formula	symmetry	system	theory	remark	result
ZrMoN2	P31m	(10-10) surface, 15.1 Å film	SCAN+rVV10	-	electron work function 3.55 eV
In2SeS	Pmn21	(100) surface, 10.1 Å film	r2SCAN	-	E_surf 0.56 J m⁻²
HfSc2PdCu2Zn3	Amm2	-	PBEsol	-	ΔE_f -0.40 eV atom⁻¹
Ta2MoCo8Ni	P3m1, #156	neutral cobalt vacancy defect (next to 6 Co, 2 Mo, 1 Ni and 3 Ta), 36-atom simulation cell	r2SCAN	-	electronic density of states near the Fermi level (within about 0.4 eV) 1.117 states/eV per atom; spin polarization near E_F -23.27 %; total spin magnetic moment of the cell 28.79 μ_B; largest local magnetic moment (spin contribution) 1.650 μ_B
cubic double perovskite strontium aluminum tantalate	-	gallium replacing aluminum, 1 out of 4	GW (G0W0 from PBE)	-	calculated largest gap near E_F 5.492 eV; calculated HOMO-LUMO gap 5.492 eV
Mn8FeCoPt6	Fmmm, #69	-	r2SCAN	not the ground state	calculated bandgap 0.00 eV
(1 1 0) Y4AgAl3 surface	P4/mmm, #123	film 10.0 angstroms in thickness	PBEsol	-	electron work function 3.40 eV
Sc4PdGa3	Pmm2, #25	-	r²SCAN-L	-	electronic density of states near the Fermi level (within about 0.4 eV) 0.757 states/eV per atom